We ran r²SCAN on neutral O at an interstitial site (O_i) in MgNZr2 (space group R3m) (28-atom cell) and found that its maximum displacement of a host atom from its unrelaxed position is 0.054 Å. We ran r²SCAN on a neutral O interstitial in KIBr6 (space group P-1) (24-atom cell) and found that its maximum displacement of a host atom from its unrelaxed position is 0.457 Å. When a neutral native Zn interstitial (Zn_i) in Pd2SrZn (space group C2/m) (36-atom cell) is calculated with r²SCAN, the maximum displacement of a host atom from its unrelaxed position is 1.116 Å. We ran r²SCAN on a neutral native Ca interstitial (Ca_i) in Au3Ca2Ga4In (space group P-4m2) (30-atom cell) and found that its maximum displacement of a host atom from its unrelaxed position is 2.305 Å. We ran r²SCAN on the neutral Nb vacancy (VNb) in K3NbSe2Te2 (space group Fmm2) (32-atom cell) and found that its maximum displacement of a host atom from its unrelaxed position is 3.084 Å. When a neutral Hf interstitial in BaHfAs2 (space group P63/mmc) (32-atom cell) is calculated with r²SCAN, the maximum displacement of a host atom from its unrelaxed position is 0.482 Å. We ran r²SCAN on neutral H at an interstitial site (H_i) in Al4AsGa4P7 (space group P1) (32-atom cell) and found that its maximum displacement of a host atom from its unrelaxed position is 0.467 Å. When neutral H at an interstitial site (H_i) in AlCuNb (space group I4mm) (27-atom cell) is calculated with r²SCAN, the maximum displacement of a host atom from its unrelaxed position is 0.106 Å. We ran r²SCAN on neutral H at an interstitial site (H_i) in Si5Sn (space group P3m1) (36-atom cell) and found that its maximum displacement of a host atom from its unrelaxed position is 0.591 Å. We ran r²SCAN on neutral H at an interstitial site (H_i) in BiPdSe (space group P213) (24-atom cell) and found that its maximum displacement of a host atom from its unrelaxed position is 0.127 Å. We ran r²SCAN on neutral O at an interstitial site (O_i) in AlFe3Y2 (space group R-3m) (24-atom cell) and found that its maximum displacement of a host atom from its unrelaxed position is 0.233 Å. We ran GGA-PBEsol on a neutral H interstitial in K2MgC2O6 (space group R-3m) (33-atom cell) and found that its maximum displacement of a host atom from its unrelaxed position is 0.765 Å. We ran r²SCAN on a neutral Sr interstitial in SrCa2YSe4 (space group P2/m) (32-atom cell) and found that its maximum displacement of a host atom from its unrelaxed position is 2.456 Å. When a neutral N interstitial in Sr2PtPd3Si4 (space group C222) (30-atom cell) is calculated with r²SCAN, the maximum displacement of a host atom from its unrelaxed position is 0.582 Å. We ran r²SCAN on a neutral Zr interstitial in Zr2Sn (space group I4/mmm) (27-atom cell) and found that its maximum displacement of a host atom from its unrelaxed position is 0.784 Å. When neutral H at an interstitial site (H_i) in Hg3S4Se2Zn3 (space group Pmm2) (24-atom cell) is calculated with r²SCAN, the maximum displacement of a host atom from its unrelaxed position is 1.615 Å. We ran r²SCAN on a neutral Sr interstitial in SrLaSi4 (space group I-4m2) (30-atom cell) and found that its maximum displacement of a host atom from its unrelaxed position is 0.550 Å. We ran r²SCAN on a neutral In interstitial in MgAu6In (space group P-6m2) (24-atom cell) and found that its maximum displacement of a host atom from its unrelaxed position is 2.437 Å. When neutral H at an interstitial site (H_i) in HgSeTe2Zn2 (space group Pm) (24-atom cell) is calculated with r²SCAN, the maximum displacement of a host atom from its unrelaxed position is 1.228 Å. We ran r²SCAN on a neutral native P interstitial (P_i) in CsK2O8P2Sc (space group P-3m1) (28-atom cell) and found that its maximum displacement of a host atom from its unrelaxed position is 1.165 Å. We ran r²SCAN on the neutral I vacancy (VI) in I4K2Te (space group I4/mmm) (28-atom cell) and found that its maximum displacement of a host atom from its unrelaxed position is 0.277 Å. We ran r²SCAN on neutral O at an interstitial site (O_i) in F5MgNi (space group C2/c) (28-atom cell) (remark: not the ground state) and found that its maximum displacement of a host atom from its unrelaxed position is 1.244 Å. We ran r²SCAN on a neutral native Ag interstitial (Ag_i) in Ag7Sn (space group Fm-3m) (32-atom cell) and found that its maximum displacement of a host atom from its unrelaxed position is 0.559 Å. We ran r²SCAN on neutral C at an interstitial site (C_i) in NbTiZn2 (space group P4/mmm) (32-atom cell) and found that its maximum displacement of a host atom from its unrelaxed position is 0.090 Å. When a neutral native Mg interstitial (Mg_i) in MgPt2Si2Sr (space group P-3m1) (54-atom cell) is calculated with r²SCAN, the maximum displacement of a host atom from its unrelaxed position is 0.455 Å. When the neutral Mg vacancy (VMg) (next to 7 Mg and 7 Pd) in Mg4Pd3 (space group R-3) (28-atom cell) is calculated with r²SCAN, the maximum displacement of a host atom from its unrelaxed position is 2.646 Å. When a neutral native Mg interstitial (Mg_i) in GeMgNb2O8 (space group Cm) (36-atom cell) is calculated with HSE06, the maximum displacement of a host atom from its unrelaxed position is 0.569 Å. We ran r²SCAN on a neutral O interstitial in Mg4RhNi (space group I422) (24-atom cell) and found that its maximum displacement of a host atom from its unrelaxed position is 0.106 Å. We ran r²SCAN on neutral N at an interstitial site (N_i) in Au2NiZn (space group P4/mmm) (32-atom cell) and found that its maximum displacement of a host atom from its unrelaxed position is 0.501 Å. We ran r²SCAN on neutral C at an interstitial site (C_i) in Cr8Ru (space group I4/mmm) (27-atom cell) and found that its maximum displacement of a host atom from its unrelaxed position is 0.375 Å. When neutral N at an interstitial site (N_i) in InMgZr2 (space group I4/mmm) (32-atom cell) is calculated with r²SCAN, the maximum displacement of a host atom from its unrelaxed position is 0.151 Å. We ran r²SCAN on a neutral native Zn interstitial (Zn_i) in O6Pd3Zn (space group Cmmm) (40-atom cell) and found that its maximum displacement of a host atom from its unrelaxed position is 0.522 Å.